Calculated properties

According to ωB97M-V/SMD//B3LYP-D4 with no outer waters, the aqueous conversion of [Co(OH)4(H2O)2]⁻ (octahedral, singlet) to [Co(OH)4(H2O)]⁻ (trigonal bipyramidal, quintet) (equation balanced using liquid H2O) (remark: not checked against measurements) has a standard Gibbs energy difference (products − reactants) at 25 °C of -23.3 kJ mol⁻¹.
According to LC-ωPBE-D3(BJ)/SMD//B3LYP-D4 with no outer waters, the aqueous conversion of [ZnF3(H2O)2]⁻ (trigonal bipyramidal, singlet) to [ZnF3(H2O)]⁻ (tetrahedral, singlet) (equation balanced using liquid H2O) (remark: not checked against measurements) has a standard Gibbs energy difference (products − reactants) at 25 °C of -16.3 kJ mol⁻¹.
According to LC-ωPBE-D3(BJ)/SMD//B3LYP-D4 with no outer waters, the aqueous conversion of [Hf(OH)(H2O)7]³⁺ (dodecahedral, singlet) to [Hf(OH)(H2O)6]³⁺ (pentagonal bipyramidal, singlet) (equation balanced using liquid H2O) (remark: not checked against measurements) has a standard Gibbs energy difference (products − reactants) at 25 °C of -0.7 kJ mol⁻¹.
According to r²SCAN-D4/SMD//B3LYP-D4 with no outer waters, the aqueous conversion of [Ni(NH3)3(H2O)3]²⁺ (octahedral, triplet) to [Ni(NH3)3(H2O)2]²⁺ (square pyramidal, triplet) (equation balanced using liquid H2O) (remark: not checked against measurements) has a standard Gibbs energy difference (products − reactants) at 25 °C of 24.4 kJ mol⁻¹.
At the LC-ωPBE-D3(BJ)/SMD//B3LYP-D4 with no outer waters level, the aqueous conversion of [Ce(NH3)(OH)(H2O)6]²⁺ (distorted square antiprismatic, doublet) to [Ce(NH3)(OH)(H2O)4]²⁺ (octahedral, doublet) (equation balanced using liquid H2O) (remark: not checked against measurements) shows a standard Gibbs energy difference (products − reactants) at 25 °C of -5.4 kJ mol⁻¹.
At the LC-ωPBE-D3(BJ)/SMD//B3LYP-D4 with no outer waters level, the aqueous conversion of [Bi(HO2)(OH)(H2O)3]⁺ (roughly square pyramidal, singlet, ligand bound by 1 O, protonated at O) to [Bi(HO2)(OH)(H2O)4]⁺ (octahedral, singlet, ligand bound by 1 O, protonated at O) (balanced by liquid water; ligand, in any protonation state: peroxide) (remark: not checked against measurements) shows a standard Gibbs energy difference (products − reactants) at 25 °C of 19.8 kJ mol⁻¹.
At the r²SCAN-D4/SMD//B3LYP-D4 with no outer waters level, the aqueous conversion of [Ta(C2H4NO2)(OH)4] (distorted octahedral, singlet, ligand bound by 1 O on N and 1 carbonyl O, protonated at amide N) to [Ta(C2H4NO2)(OH)4(H2O)] (pentagonal bipyramidal, singlet, ligand bound by 1 O on N and 1 carbonyl O, protonated at amide N) (balanced by liquid water; ligand, in any protonation state: acetohydroxamate) (remark: not checked against measurements) shows a standard Gibbs energy difference (products − reactants) at 25 °C of 21.1 kJ mol⁻¹.
According to PBE0-D3(BJ)/SMD//B3LYP-D4 with no outer waters, the aqueous conversion of [Ru(C2H7NO)(H2O)4]²⁺ (octahedral, singlet, ligand bound by 1 alcohol OH and 1 amine N, protonated at coordinated alcohol O) to [Ru(C2H7NO)(H2O)5]²⁺ (octahedral, singlet, ligand bound by 1 amine N, protonated at alcohol O) (balanced by liquid water; ligand, in any protonation state: ethanolamine) (remark: not checked against measurements) has a standard Gibbs energy difference (products − reactants) at 25 °C of 17.0 kJ mol⁻¹.
According to r²SCAN-D4/SMD//B3LYP-D4 with no outer waters, the aqueous conversion of [CrF3(H2O)]⁻ (square planar, quintet) to [CrF3(H2O)2]⁻ (square pyramidal, quintet) (equation balanced using liquid H2O) (remark: not checked against measurements) has a standard Gibbs energy difference (products − reactants) at 25 °C of 7.0 kJ mol⁻¹.
At the PBE0-D3(BJ)/SMD//B3LYP-D4 with no outer waters level, the aqueous conversion of [MoO3F2(H2O)]²⁻ (distorted octahedral, singlet) to [MoO2F2(OH)2]²⁻ (octahedral, singlet) (equation balanced using liquid H2O) (remark: not checked against measurements) shows a standard Gibbs energy difference (products − reactants) at 25 °C of 8.7 kJ mol⁻¹.
At the r²SCAN-D4/SMD//B3LYP-D4 with no outer waters level, the aqueous conversion of [Zr(C2H4NO2)(OH)3(H2O)] (distorted octahedral, singlet, ligand bound by 1 O on N and 1 carbonyl O, protonated at amide N) to [Zr(C2H4NO2)(OH)3] (trigonal bipyramidal, singlet, ligand bound by 1 O on N and 1 carbonyl O, protonated at amide N) (balanced by liquid water; ligand, in any protonation state: acetohydroxamate) (remark: not checked against measurements) shows a standard Gibbs energy difference (products − reactants) at 25 °C of 15.6 kJ mol⁻¹.
According to ωB97M-V/SMD//B3LYP-D4 with no outer waters, the aqueous conversion of [WO3(H2SiO4)]²⁻ (distorted trigonal bipyramidal, singlet, ligand bound by 2 O, protonated at O ×2) to [WO2(H3SiO4)(OH)3]²⁻ (octahedral, singlet, ligand bound by 1 O, protonated at O ×3) (balanced by liquid water; ligand, in any protonation state: silicate) (remark: not checked against measurements) has a standard Gibbs energy difference (products − reactants) at 25 °C of 5.1 kJ mol⁻¹.
At the LC-ωPBE-D3(BJ)/SMD//B3LYP-D4 with no outer waters level, the aqueous conversion of [Ni(C6H5O3)(H2O)4]⁺ (octahedral, triplet, ligand bound by 1 carbonyl O and 1 phenolic O) to [Ni(C6H5O3)(H2O)5]⁺ (octahedral, triplet, ligand bound by 1 carbonyl O) (balanced by liquid water; ligand, in any protonation state: maltolate) (remark: not checked against measurements) shows a standard Gibbs energy difference (products − reactants) at 25 °C of 38.1 kJ mol⁻¹.
At the ωB97M-V/SMD//B3LYP-D4 with 12 explicit outer waters and a learned potential's vibrations level, the aqueous conversion of [Zn(C3H2O4)2(H2O)]²⁻ (trigonal bipyramidal, singlet, ligand bound by 4 carboxyl O) to [Zn(C3H2O4)2(H2O)2]²⁻ (trigonal bipyramidal, singlet, ligand bound by 3 carboxyl O) (balanced by liquid water; ligand, in any protonation state: malonate) (remark: not checked against measurements; unsure by about 10 kJ/mol) shows a standard Gibbs energy difference (products − reactants) at 25 °C of 20.0 kJ mol⁻¹.
At the ωB97M-V/SMD//B3LYP-D4 with no outer waters level, the aqueous conversion of [Cu(C3H2O4)2(H2O)]³⁻ (T-shaped, singlet, ligand bound by 2 carboxyl O) to [Cu(C3H2O4)2]³⁻ (tetrahedral, singlet, ligand bound by 4 carboxyl O) (balanced by liquid water; ligand, in any protonation state: malonate) (remark: not checked against measurements) shows a standard Gibbs energy difference (products − reactants) at 25 °C of -6.2 kJ mol⁻¹.
At the ωB97M-V/SMD//B3LYP-D4 with no outer waters level, the aqueous conversion of [TiO(C2H4O2)(H2O)4]²⁺ (distorted octahedral, singlet, ligand bound by 1 carboxyl O, protonated at carboxyl O) to [TiO(C2H4O2)(H2O)5]²⁺ (pentagonal bipyramidal, singlet, ligand bound by 1 carboxyl O, protonated at carboxyl O) (balanced by liquid water; ligand, in any protonation state: acetate) (remark: not checked against measurements) shows a standard Gibbs energy difference (products − reactants) at 25 °C of 30.4 kJ mol⁻¹.
According to ωB97M-V/SMD//B3LYP-D4 with no outer waters, the aqueous conversion of [Ge(HO2)(OH)5]²⁻ (octahedral, singlet, ligand bound by 1 O, protonated at O) to [Ge(O2)(OH)4]²⁻ (trigonal bipyramidal, singlet, ligand bound by 1 O) (balanced by liquid water; ligand, in any protonation state: peroxide) (remark: not checked against measurements) has a standard Gibbs energy difference (products − reactants) at 25 °C of 23.3 kJ mol⁻¹.
According to ωB97M-V/SMD//B3LYP-D4 with 12 explicit outer waters and a learned potential's vibrations, the aqueous conversion of C5H2F6O2 (singlet, closed by a hydrogen bond from an acidic OH to another of its oxygens, protonated at carbonyl O) to C5H2F6O2 (singlet, protonated at C) (ligand, in any protonation state: hexafluoroacetylacetonate) (remark: not checked against measurements; unsure by about 10 kJ/mol) has a standard Gibbs energy difference (products − reactants) at 25 °C of 5.0 kJ mol⁻¹.
At the ωB97M-V/SMD//B3LYP-D4 with no outer waters level, the aqueous conversion of [Ni(C4H5NO4)(H2O)3] (octahedral, triplet, ligand bound by 1 amine N and 2 carboxyl O) to [Ni(C4H5NO4)(H2O)4] (octahedral, triplet, ligand bound by 1 amine N and 1 carboxyl O) (balanced by liquid water; ligand, in any protonation state: L-aspartate) (remark: not checked against measurements) shows a standard Gibbs energy difference (products − reactants) at 25 °C of 25.0 kJ mol⁻¹.
According to ωB97M-V/SMD//B3LYP-D4 with 12 explicit outer waters and a learned potential's vibrations, the aqueous conversion of [Hf(HPO4)(OH)4(H2O)]²⁻ (octahedral, singlet, ligand bound by 1 phosphoryl O, protonated at phosphoryl O) to [Hf(H2PO4)(OH)5]²⁻ (octahedral, singlet, ligand bound by 1 phosphoryl O, protonated at phosphoryl O ×2) (balanced by liquid water; ligand, in any protonation state: phosphate) (remark: not checked against measurements; unsure by about 10 kJ/mol) has a standard Gibbs energy difference (products − reactants) at 25 °C of 13.0 kJ mol⁻¹.
According to r²SCAN-D4/SMD//B3LYP-D4 with no outer waters, the aqueous conversion of [Cr(C4H4O6)(H2O)4]⁺ (octahedral, quartet, ligand bound by 1 alcohol O and 1 carboxyl O, protonated at alcohol O and carboxyl O) to [Cr(C4H4O6)(H2O)3]⁺ (octahedral, quartet, ligand bound by 1 alcohol OH and 2 carboxyl O, protonated at alcohol O and coordinated alcohol O) (balanced by liquid water; ligand, in any protonation state: L-tartrate) (remark: not checked against measurements) has a standard Gibbs energy difference (products − reactants) at 25 °C of 9.1 kJ mol⁻¹.
According to ωB97M-V/SMD//B3LYP-D4 with no outer waters, the aqueous conversion of [Ni(NH2O)(H2O)5]⁺ (octahedral, triplet, ligand bound by 1 amine N) to [Ni(NH2OH)(OH)(H2O)4]⁺ (octahedral, triplet, ligand bound by 1 O on N, protonated at amine N) (balanced by liquid water; ligand, in any protonation state: hydroxylamine) (remark: not checked against measurements) has a standard Gibbs energy difference (products − reactants) at 25 °C of -6.1 kJ mol⁻¹.
According to LC-ωPBE-D3(BJ)/SMD//B3LYP-D4 with no outer waters, the aqueous conversion of [Co(HO2)(O2)(H2O)4] (octahedral, quintet, ligand bound by 2 O, protonated at O) to [Co(HO2)(O2)(H2O)3] (trigonal bipyramidal, quintet, ligand bound by 2 O, protonated at O) (balanced by liquid water; ligand, in any protonation state: peroxide) (remark: not checked against measurements; a ligand is largely a radical, so the oxidation state is only formal) has a standard Gibbs energy difference (products − reactants) at 25 °C of 6.4 kJ mol⁻¹.
According to ωB97M-V/SMD//B3LYP-D4 with no outer waters, the aqueous conversion of [HfCl3(OH)(H2O)2] (octahedral, singlet) to [HfCl3(OH)(H2O)3] (pentagonal bipyramidal, singlet) (equation balanced using liquid H2O) (remark: not checked against measurements) has a standard Gibbs energy difference (products − reactants) at 25 °C of 12.9 kJ mol⁻¹.